{"compound": "wurtzite Al0.75Sc0.25N with Si on 6.25% of the cation sites and compensating vacancies on 2.08% of the cation sites", "system": "(0001) film at -3% biaxial strain, one quasi-random Al32Sc12Si3N48 cell, uniform polarization reversal through the layered hexagonal structure", "method": "r2SCAN+rVV10", "remark": "this method missed its lab check; real films switch at far lower fields", "intrinsic coercive field from the path's steepest slope (forward) [MV/cm]": 39.5, "intrinsic coercive field from the path's steepest slope (backward) [MV/cm]": 40.1}
{"compound": "Ge(100)-(2×1) with one OH and one H coadsorbed on each dimer in a non-alternating arrangement along the row", "system": "Zr atom (in C6H18N3Zr; bonded to 3 N, and to O of the surface) of the adsorbed product of the step O-H* + Zr(NMe2)4 → O-Zr(NMe2)3* + HNMe2, coverage = 0.78/nm2", "method": "r2SCAN ΔSCF on r2SCAN+rVV10 geometries", "remark": "not checked against measurements; the product may have lower forms; less sure for a transition metal in a compound", "core-level Zr 3d5/2 binding-energy shift (relative to Zr bonded to 4 N in gaseous Zr(NMe2)4) [eV]": -0.14, "initial-state part of the Zr 3d5/2 shift (relative to Zr bonded to 4 N in gaseous Zr(NMe2)4) [eV]": 0.89, "final-state (screening) part of the Zr 3d5/2 shift (relative to Zr bonded to 4 N in gaseous Zr(NMe2)4) [eV]": -1.03}
{"compound": "Ir(111), with a quarter layer of O in fcc hollows (2×2)", "system": "band of the Ru-O stretch of O bonded to two Ir and Ru (one mode per cell) at the reacting site after the step RuCp2 → Ru(C5H5)* + C5H5*, slab model with a cell area of 1.0 nm²", "method": "rev-vdW-DF2", "remark": "the product may have lower forms", "mean length of the stretching bonds [Å]": 1.987}
{"compound": "orthorhombic (Pca2_1) Hf0.5Zr0.5O2(001) ferroelectric capacitor with Hf(0001) electrodes at zero bias", "system": "8 cation planes thick, ordered alloy, hcp Hf strained to fit the film, abrupt single-domain model, polarization counted from cubic fluorite, polarized from bottom to top, with one O moved from the film's outermost layer into the electrode at the top interface, one per 79 Å², neutral cell, planes counted from the interface that the polarization points away from", "method": "r2SCAN+rVV10", "remark": "not checked against measurements; the electrode is strained by up to 5.1%", "defect-induced band shift relative to the Fermi level in cation plane 7 [eV]": -0.17, "defect-induced band shift relative to the Fermi level in cation plane 8 [eV]": -0.04}
{"compound": "InGaZnO4 (R3m) with [Si_Ga] = 4.9×10²⁰ cm⁻³ (4% of all Ga sites)", "system": "crystalline, separate Ga and Zn layers, periodic dopants (q = 0), undoped r2SCAN cell, w/o SOC", "method": "TASK on r2SCAN geometries", "remark": "the same calculation in HSE06 missed its lab check", "computed change in the band gap (undoped host with as many electrons in jellium) [eV]": -0.011, "rise of the absorption edge (undoped host with as many electrons in jellium) [eV]": 0.714, "optical effective mass (undoped host with as many electrons in jellium) [m_e]": 0.367, "unscreened plasma energy (undoped host with as many electrons in jellium) [eV]": 1.36}
{"compound": "SiHCl2–Cl bond-breaking step SiHCl3* → SiHCl2* + Cl* on Ni-terminated δ-Ni2Si(100) (b < a < c) with 13.4 Si nm⁻² preadsorbed", "system": "periodic surface cell of 1.05 square nanometres", "method": "r2SCAN+rVV10//rev-vdW-DF2", "remark": "the same calculation in rev-vdW-DF2 missed its lab check on clean surfaces' barriers; it binds differently on the clean surface", "energy of the transition state less that on the clean surface, both relative to the gas [eV]": 1.57}
{"compound": "amorphous gallium zinc oxide with an atomic Ga:Zn ratio of 1:2", "system": "O atom (bonded to 1 Ga and 3 Zn; 3.28 Å from the defect) at interstitial H (charge +1; as a hydroxyl; nearest metals Ga at 2.3 Å, Zn at 2.4 Å, Ga at 2.4 Å, Ga at 2.6 Å and Zn at 2.7 Å)", "method": "r²SCAN", "remark": "not checked against measurements; a learned potential made the glass; without the cell's charged background, about 0.2 eV higher per unit of positive charge; with the core hole its sign may differ", "initial-state O 1s binding-energy shift (relative to its element's mean in the defect-free film) [eV]": 0.37, "initial-state O 1s binding-energy shift (relative to the same atom without the defect) [eV]": 0.39}
{"compound": "clean Ta(110)", "system": "surface Ta atom (bonded to 2 H and 10 Ta, and to P of the adsorbate; 0.2 Å above the adsorbate-free surface's top heavy atom) beside reacted PH3 (split into P (on Ta) and 3 × H (on Ta)), coverage = 0.81/nm2", "method": "r2SCAN on r2SCAN+rVV10 geometries", "remark": "other products may be lower", "Bader charge of Ta (ground state) [e]": 0.48, "Bader charge of Ta (with the core hole, counting its charge) [e]": -0.20}
{"compound": "SiC (silicon carbide)", "space_group": "P63mc", "system": "6H, (0001)[2-1-10] shear, all other stress components relaxed", "method": "r²SCAN", "strain energy (at 21% shear strain) [meV/atom]": 227.8, "strain energy (at 24.5% shear strain) [meV/atom]": 300.6, "strain energy (at 28% shear strain) [meV/atom]": 378.5, "strain energy (at 31.5% shear strain) [meV/atom]": 459.9}
{"compound": "corundum-type gallia", "system": "Mg-on-Ga substitution, defects of charge +1 at 1×10²⁰ cm⁻³, no scattering by free electrons or holes, mean over crystal directions", "method": "HSE06 (partly with r2SCAN force constants) + T-matrix and Boltzmann transport", "remark": "the same calculation in r2SCAN missed its lab check on dopants that give free carriers; the defect's scattering is probably a little low", "lattice thermal conductivity at 200 K [W/(m K)]": 19.4, "lattice thermal conductivity at 400 K [W/(m K)]": 9.49, "lattice thermal conductivity at 600 K [W/(m K)]": 6.46}
{"compound": "Si(001)-(2×1):H surface (termination intact outside the sites involved)", "system": "band of the antisymmetric Ge-H stretch of GeH3 bonded to Ge (2 modes per cell) at the reacting site before the step GeH3* → GeH* + H2(g) (at the two atoms of one dimer (Ge-GeH3 and Ge-H)), slab model with a cell area of 2.4 nm²", "method": "rev-vdW-DF2", "remark": "not checked against measurements", "infrared intensity (per cell, field normal to the surface) [km/mol]": 7.3}
{"compound": "clean Mo(110)", "system": "loss peak (mostly the umbrella of CH3 bonded to C; the higher in wavenumber of 2 such) in the infrared difference spectrum (after less before, reacting groups only, field normal to the surface, 20 cm-1 line width) of the step Et* + H* → C2H6 (earlier: C2H6 dissociates at a bond to H), slab model with a cell area of 1.1 nm²", "method": "r2SCAN+rVV10", "remark": "such values missed their lab check in r2SCAN+rVV10; the product may have lower forms", "harmonic wavenumber [cm-1]": 1570}
{"compound": "gas-phase H2 activation by RhH(PF3)3 through oxidative addition to yield RhH3(PF3)3", "method": "ωB97M-V on a saddle from the learned potential OrbMol-v2", "remark": "not checked against measurements; DFT didn't confirm this saddle", "transition-state electronic energy relative to the separated reactants (singlet path, step 1 of 2) [kJ/mol]": -8.9}
{"compound": "alpha-Al2O3", "space_group": "R-3c", "system": "Sc on Al's site, charge +1, spin 1/2, about C1 symmetry, nucleus: Al with 6 O at 1.84 to 1.97 Å, 1.92 Å from the atom with the most spin", "method": "PBEsol on HSE06 geometries", "remark": "the isotropic part lacks core polarization", "isotropic ²⁷Al hyperfine coupling a [MHz]": -10.3, "axial ²⁷Al hyperfine coupling b (A∥ = a + 2b) [MHz]": 0.59}
{"compound": "α-cristobalite SiO2(101) with a single-silanol density of 4.9 nm⁻²", "system": "band of the O-H stretch of weakly hydrogen-bonded OH bonded to Si (3 modes per cell) at the reacting site after the step O-MoCl4* + BEt3 → O-MoEtCl3* + BEt2Cl (earlier: MoCl5 binds at O-H and loses Cl as HCl), slab model with a cell area of 1.6 nm²", "method": "rev-vdW-DF2", "remark": "not checked against measurements; the product may have lower forms", "infrared intensity (per cell, field normal to the surface) [km/mol]": 200}
{"compound": "clean Co(0001)", "system": "ordered monolayer of the carboxylic acid C11H5F17O2 (R-COOH → RCOO* + ½ H2, R = 1H,1H,2H,2H-perfluorodecyl), packing density 3.17 molecules/nm², 1 per supercell", "method": "BEEF-vdW on rev-vdW-DF2 geometries", "remark": "this kind of calculation missed its lab check; such changes were mostly too negative", "change in work function on coating [eV]": 0.66}
{"compound": "one additional O atom incorporated in an amorphous Cu50Ta50 matrix", "system": "in one cell, at the highest saddle of the easiest endless path, with nearby atoms Cu 1.93, Ta 2.01, Ta 2.06, Ta 2.36 Å away", "method": "r²SCAN", "remark": "a learned potential made the glass", "Bader charge of O [e]": -1.26, "rough partial volume of O [Å³]": 8.8, "largest displacement of a host atom (one of Ta) [Å]": 0.52}
{"compound": "Ru (ruthenium metal)", "space_group": "P63/mmc", "system": "periodically ordered alloy containing 1 Al_Ru per 16 Ru lattice sites, P-6m2 Ru15Al simulation cell, zero net charge", "method": "r²SCAN", "remark": "good to about 1 Å³", "volume change per Al atom (from the pure host) [Å³]": 0.7}
{"compound": "amorphous In-Ga-Zn oxide (In:Ga:Zn = 4:1:1)", "system": "O atom (of those within 4 Å) whose 1s level changes most at an O vacancy holding one H (charge -1; with two electrons trapped on metals)", "method": "r²SCAN", "remark": "such values missed their lab check; a learned potential made the glass; most sites may ionize in a larger cell; some sites aren't minima in HSE06; some sites include a lasting rearrangement of the glass; most sites are probably less stable than at charge +1", "size of the quadrupole coupling C_Q of ¹⁷O (mean over the 5 sites where it's bonded to 3 In and 1 Ga) [MHz]": 2.63, "size of the quadrupole coupling C_Q of ¹⁷O (mean over the 3 sites where it's bonded to 4 In) [MHz]": 2.28}
{"compound": "the reaction Ni(dmap)2* → Ni(CH3N(CH3)CH2C(CH3)O)(dmap)* + H* on Al-terminated NiAl(100)", "system": "dmap: 1-dimethylamino-2-propoxide", "method": "harmonic transition-state theory on optB88-vdW//rev-vdW-DF2", "remark": "the same calculation in rev-vdW-DF2 missed its lab check on barriers; close to its periodic image, so may depend on the cell's size; the barrier may be too low, as DFT didn't follow the whole path", "log10 of the backward rate constant in s⁻¹ (300 °C, per site at unit coverages)": 3.5}
{"compound": "pristine GaN(10-10)", "system": "ordered monolayer of the alcohol C10H5F17O (R-OH → RO* + H*, R = 1H,1H,2H,2H-perfluorodecyl, H* on a surface anion), packing density 2.03 molecules/nm², 1 per supercell", "method": "BEEF-vdW on rev-vdW-DF2 geometries", "remark": "this kind of calculation missed its lab check; such changes were mostly too negative", "change in work function on coating (the step in the vacuum level, with no band bending) [eV]": 0.10}
{"compound": "clean Cu2O(111) surface", "system": "Cl atom (bonded to Cu of the surface) of reacted SiMe3Cl (split into C3H9Si (on Cu and O) and Cl (on Cu)), coverage = 0.81/nm2", "method": "HSE06 ΔSCF on r2SCAN+rVV10 geometries", "remark": "not checked against measurements; another termination may be more stable; the surface is metastable, as it has a lower form; includes a rearrangement of the slab; other products may be lower", "core-level Cl 2p3/2 binding-energy shift (relative to Cl bonded to Si in gaseous SiMe3Cl) [eV]": -2.25}
{"compound": "reaction CCHCH2O* + O* → CCHCHO* + OH* on the Pt(111) surface", "method": "rev-vdW-DF2", "C-H distance in the transition state (breaking bond) [Å]": 1.29, "H-O distance in the transition state (forming bond) [Å]": 1.43, "magnitude of the transition state's imaginary frequency (rigid slab) [cm-1]": 1158, "net Bader charge on the adsorbate in the transition state [e]": -0.96, "zero-point correction to the forward barrier [eV]": -0.15}
{"compound": "a free-standing (101) film of 6 cation layers cut from tetragonal (P42/nmc) Hf0.5Zr0.5O2", "system": "indexed on a 3.6 × 3.6 × 5.2 Å cell, Hf and Zr in alternate planes, bare, doped with 2 Nd for Hf and 1 O vacancy per 45 Å² cell, dopants in the second cation layer", "method": "one-shot HSE06 on r2SCAN+rVV10 orbitals and geometries", "remark": "not checked against measurements; the doped film is only metastable; the k-mesh can miss a band edge; 4f levels left out", "ionisation energy (face near the dopants) [eV]": 6.59, "ionisation energy (far face) [eV]": 7.90, "electron affinity (face near the dopants) [eV]": 1.60, "electron affinity (far face) [eV]": 2.90, "computed band gap (counting any surface states) [eV]": 5.00}